Calculated properties

compound & space group & functional & volume per atom [Å³/atom] \\
\hline
trigonal Ba$_{3}$YFe$_{2}$O$_{9}$ & P$\bar{3}$m1, #164 & r2SCAN+U & 13.5 \\
Cs4BiPa3O12 & Im-3m & DFT (r2SCAN) & 17.0 \\
tetragonal Sr$_{2}$BrClF$_{2}$ & P4mm, #99 & DFT (r2SCAN) & 20.9 \\
monoclinic CsKNpS$_{3}$ & C2/c, #15 & r2SCAN+rVV10 & 33.8 \\
tetragonal Y$_{5}$GeSe$_{4}$ & I4/m, #87 & DFT (r2SCAN) & 24.3 \\
monoclinic Co$_{4}$RhIr$_{3}$ & C2/m, #12 & DFT (r2SCAN) & 12.7 \\
monoclinic Zr$_{6}$IrZn$_{3}$ & P2$_{1}$/m, #11 & DFT (r2SCAN) & 19.2 \\
C28H26FeN4O18 & P-1 & r2SCAN+rVV10 & 8.8 \\